Within HSE06, interstitial N in wurtzite ZnO (P63mc) (charge +2, spin 1/2, about Cs symmetry, nucleus: Zn with 3 O at 1.92 to 1.93 Å, 2.92 Å from the atom with the most spin, mean of 2 alike) (remark: this charge is never the stable one) is found to have a ⁶⁷Zn electric quadrupole coupling e²qQ/h of 42.4 MHz, an electric field gradient asymmetry parameter of 0.12, a spin density integrated over the atom's Voronoi cell of 0.005 electrons, a s contribution to the site's PAW-sphere spin magnetisation of 0.001 electrons, an atomic p spin population ρp (PAW sphere) of 0.002 electrons and an atomic d spin population ρd (PAW sphere) of 0.001 electrons.

Within PBEsol on HSE06 geometries, a substitutional Zn atom in elemental silicon (Si) (charge -1, spin 1/2, about Cs symmetry, nucleus: Zn with 4 Si at 2.35 to 2.50 Å, part of the defect, 2.5 Å from the atom with the most spin) is found to have a ⁶⁷Zn electric quadrupole coupling e²qQ/h of 27.2 MHz and a spin density integrated over the atom's Voronoi cell of 0.094 electrons.

Zn at the Al position in α-aluminum(III) oxide (charge 0, spin 1/2, about C1 symmetry, nucleus: Zn with 6 O at 1.92 to 2.12 Å, part of the defect, 2.08 Å from the atom with the most spin) was studied in PBEsol on HSE06 geometries (remark: not a gapped ground state in this method), where its ⁶⁷Zn electric quadrupole coupling e²qQ/h equals 22.8 MHz and its spin density integrated over the atom's Voronoi cell equals 0.138 electrons.

Within DD-PBE0 on HSE06 geometries, Zn on the Ga site in indium gallium zinc oxide (InGaZnO4) (P2/m) (Ga and Zn ordered in rows, charge +1, spin 1, about Cs symmetry, nucleus: Zn with 5 O at 1.93 to 2.18 Å, part of the defect, 2.07 Å from the atom with the most spin) (remark: the sign means little, as η is near 1) is found to have a ⁶⁷Zn electric quadrupole coupling e²qQ/h of -19.0 MHz.

Within HSE06, Zn at the Ga position in β-gallium sesquioxide (C2/m) (charge 0, spin 1/2, on the Ga site with 4 O at a mean 1.84 Å, about Cs symmetry, nucleus: Zn with 4 O at 1.89 to 2.02 Å, part of the defect, 2.02 Å from the atom with the most spin) is found to have a ⁶⁷Zn electric quadrupole coupling e²qQ/h of 27.4 MHz, an electric field gradient asymmetry parameter of 0.26, a spin density integrated over the atom's Voronoi cell of 0.015 electrons, a s contribution to the site's PAW-sphere spin magnetisation of -0.005 electrons, an atomic p spin population ρp (PAW sphere) of -0.005 electrons and an atomic d spin population ρd (PAW sphere) of 0.024 electrons.